Computed values

Crystal, Symmetry, Case, Theory, Result
TaVS5, I4mm, -, TPSS, density of states within about 0.2 eV of the Fermi level 0.587 states/eV per atom
VSnS4, P-3m1, "ε_[1-100] = +1%, uniaxial", LDA, density of states within about 0.2 eV of the Fermi level 0.351 states/eV per atom; spin polarisation near the Fermi level 73.72 %; largest spin moment on one atom 0.985 μB